Computed values

hexagonal BeNa6S4 in P63mc, No. 186 by DFT (r2SCAN) => max. phonon frequency 492 cm-1, highest zone-center longitudinal optical phonon frequency 492 cm-1, centroid of the phonon DOS 204 cm-1, TD derived from the average phonon frequency 392 K, largest gap in the phonon spectrum 112 cm-1, vibrational zero-point energy 38.0 meV/atom
monoclinic MoYCa2O6 in P21/c, No. 14 by r²SCAN+U => max. phonon frequency 766 cm-1, centroid of the phonon DOS 321 cm-1, TD derived from the average phonon frequency 616 K, largest gap in the phonon spectrum 95 cm-1, vibrational zero-point energy 59.7 meV/atom, heat capacity per unit mass at constant volume and 298 K 0.554 J/(g K)
trigonal trisodium hexachlororhodate (Na3RhCl6) in P-31c, No. 163 by DFT (r2SCAN) => max. phonon frequency 325 cm-1, highest zone-center longitudinal optical phonon frequency 325 cm-1, centroid of the phonon DOS 172 cm-1, TD derived from the average phonon frequency 330 K, largest gap in the phonon spectrum 54 cm-1, vibrational zero-point energy 32.0 meV/atom
triclinic Ca3Mg2FeC6O18 in P-1, No. 2 by r²SCAN+U => max. phonon frequency 1577 cm-1, highest zone-center longitudinal optical phonon frequency 1570 cm-1, centroid of the phonon DOS 564 cm-1, TD derived from the average phonon frequency 1082 K, largest gap in the phonon spectrum 296 cm-1, vibrational zero-point energy 104.8 meV/atom
trigonal PdMnTeO6 in P-31c, No. 163 by r²SCAN+U => max. phonon frequency 673 cm-1, centroid of the phonon DOS 390 cm-1, TD derived from the average phonon frequency 748 K, largest gap in the phonon spectrum 119 cm-1, vibrational zero-point energy 72.5 meV/atom, heat capacity per unit mass at constant volume and 298 K 0.427 J/(g K)
rhombohedral Cs5As2Br12 in R-3m, No. 166 by r²SCAN+rVV10 (remark: may be too low, without LO-TO splitting) => max. phonon frequency 218 cm-1
monoclinic BaZn2P2O8 in P21/c, No. 14 by DFT (r2SCAN) => max. phonon frequency 1151 cm-1, highest zone-center longitudinal optical phonon frequency 1151 cm-1, centroid of the phonon DOS 445 cm-1, TD derived from the average phonon frequency 853 K, largest gap in the phonon spectrum 301 cm-1, vibrational zero-point energy 82.7 meV/atom
monoclinic V4CrFeO12 in C2, No. 5 by r²SCAN+U => max. phonon frequency 955 cm-1, highest zone-center longitudinal optical phonon frequency 940 cm-1, centroid of the phonon DOS 404 cm-1, TD derived from the average phonon frequency 775 K, largest gap in the phonon spectrum 90 cm-1, vibrational zero-point energy 75.2 meV/atom
cubic VCuO3 in Im-3, No. 204 by DFT (r2SCAN) (remark: has imaginary modes; may be too low, without LO-TO splitting) => max. phonon frequency 655 cm-1
rhombohedral SnGa2SrO6 in R-3, No. 148 by DFT (r2SCAN) => max. phonon frequency 649 cm-1, highest zone-center longitudinal optical phonon frequency 649 cm-1, centroid of the phonon DOS 352 cm-1, TD derived from the average phonon frequency 675 K, largest gap in the phonon spectrum 12 cm-1, vibrational zero-point energy 65.5 meV/atom
hexagonal Y6Sr2BaO12 in P-6, No. 174 by DFT (r2SCAN) => max. phonon frequency 618 cm-1, highest zone-center longitudinal optical phonon frequency 614 cm-1, centroid of the phonon DOS 283 cm-1, TD derived from the average phonon frequency 542 K, largest gap in the phonon spectrum 26 cm-1, vibrational zero-point energy 52.6 meV/atom
tetragonal ordered Mg0.75Cd0.125Zn0.125O in P4/mmm, No. 123 by DFT (r2SCAN) => max. phonon frequency 691 cm-1, highest zone-center longitudinal optical phonon frequency 686 cm-1, centroid of the phonon DOS 343 cm-1, TD derived from the average phonon frequency 659 K, largest gap in the phonon spectrum 23 cm-1, vibrational zero-point energy 63.9 meV/atom
Ca4Al2Si2O11 in C2 by DFT (r2SCAN) => max. phonon frequency 1142 cm-1, highest zone-center longitudinal optical phonon frequency 1142 cm-1, centroid of the phonon DOS 424 cm-1, TD derived from the average phonon frequency 813 K, largest gap in the phonon spectrum 74 cm-1, vibrational zero-point energy 78.8 meV/atom
rhombohedral Ga4HgAs4S in R3m, No. 160 by DFT (r2SCAN) => max. phonon frequency 373 cm-1, highest zone-center longitudinal optical phonon frequency 373 cm-1, centroid of the phonon DOS 175 cm-1, TD derived from the average phonon frequency 336 K, largest gap in the phonon spectrum 53 cm-1, vibrational zero-point energy 32.6 meV/atom
monoclinic Ba3Se2S in C2/c, No. 15 by r²SCAN+rVV10 => max. phonon frequency 221 cm-1, highest zone-center longitudinal optical phonon frequency 221 cm-1, centroid of the phonon DOS 109 cm-1, TD derived from the average phonon frequency 209 K, largest gap in the phonon spectrum 0 cm-1, vibrational zero-point energy 20.3 meV/atom
spinel zinc indate by DFT (r2SCAN) => max. phonon frequency 596 cm-1, centroid of the phonon DOS 320 cm-1, TD derived from the average phonon frequency 615 K, largest gap in the phonon spectrum 30 cm-1, vibrational zero-point energy 59.6 meV/atom, heat capacity per unit mass at constant volume and 298 K 0.390 J/(g K)